DFT results

crystal	space group	system	theory	remark	result
Ru35Zr	P-6m2	-	TM	-	density of states within about 0.4 eV of the Fermi level 0.845 states/eV per atom
Sn2Ag3Cu3Sb2	Pm	-	DFT-HSE06	doubtful	density of states within about 0.4 eV of the Fermi level 0.312 states/eV per atom
Al2Cu2Co2TiHf	P-4m2	neutral antisite Ti on the Cu sublattice (TiCu), 32-atom supercell	DFT-PBEsol	-	density of states within about 0.4 eV of the Fermi level 0.710 states/eV per atom
Mo3Ta3S5NSe6	-	2D form, near configuration	DFT-HSE06	doubtful: the cells may differ in a second way, such as a distortion that only some of them made, so their differences needn't come from the stated change	density of states within about 0.4 eV of the Fermi level 0.208 states/eV per atom
W2Nb2S5Se3	Pm	Sb substitutional on Se (SbSe) (site 1 of 3), sublattice concentration 1/6	r²SCAN+D3(BJ)-ATM	-	density of states within about 0.4 eV of the Fermi level 0.467 states/eV per atom
Al5CuTa2	P4/mmm	neutral vacancy on the Ta sublattice (VTa) (next to 12 Al), 32-atom supercell	HSE03	-	density of states within about 0.4 eV of the Fermi level 0.335 states/eV per atom
CrZrCN	R3m	neutral N vacancy, 28-atom cell	r²SCAN+rVV10	not the ground state	density of states within about 0.4 eV of the Fermi level 0.292 states/eV per atom; spin polarisation near the Fermi level 33.61 %; net spin moment of the cell 18.92 μB; largest spin moment on one atom 2.515 μB
Pb3Fe2TaO9	P-3m1	neutral vacancy on the O sublattice (VO) (next to 2 Fe), 30-atom supercell	DFT-PBEsol	-	density of states within about 0.4 eV of the Fermi level 0.336 states/eV per atom; spin polarisation near the Fermi level -64.14 %; net spin moment of the cell 14.45 μB; largest spin moment on one atom 3.046 μB
CoMo3	Pm-3n	Ni substitutional on Co (NiCo), sublattice concentration 1/8	DFT-r2SCAN	-	density of states within about 0.4 eV of the Fermi level 0.886 states/eV per atom; spin polarisation near the Fermi level -18.22 %; net spin moment of the cell 14.7 μB; largest spin moment on one atom 1.605 μB
TaSn2	I4/mcm	neutral Ta vacancy, 24-atom cell	HSEsol	-	density of states within about 0.4 eV of the Fermi level 0.476 states/eV per atom
Ba2Ga3Al	Fmmm	neutral Ba interstitial, 24-atom cell	DFT-r2SCAN	-	density of states within about 0.4 eV of the Fermi level 0.483 states/eV per atom
Ti3V2CrC6	C2/m	Sc substituting for Ti (site 1 of 2), 1 in 6	DFT-PBEsol	-	density of states within about 0.4 eV of the Fermi level 0.423 states/eV per atom; spin polarisation near the Fermi level 0.75 %; net spin moment of the cell 0.152 μB
UB2C	R-3m	P substitutional on C (PC), sublattice concentration 1/6	HSE03	-	density of states within about 0.4 eV of the Fermi level 0.290 states/eV per atom; spin polarisation near the Fermi level 16.82 %; net spin moment of the cell 10.93 μB; largest spin moment on one atom 1.637 μB
PtNiPd4	P1	-	DFT-PBEsol	-	density of states within about 0.4 eV of the Fermi level 1.623 states/eV per atom; spin polarisation near the Fermi level -33.80 %; largest spin moment on one atom 0.961 μB
ZnMg14Si	P-6m2	neutral vacancy on the Mg sublattice (VMg) (next to 10 Mg and 2 Zn), 32-atom supercell	DFT-HSE06	-	density of states within about 0.4 eV of the Fermi level 0.343 states/eV per atom
Zn5AuCa6	C2/m	Mg substitutional on Zn (MgZn) (next to 8 Ca), sublattice concentration 1/15	SG4	-	density of states within about 0.4 eV of the Fermi level 0.664 states/eV per atom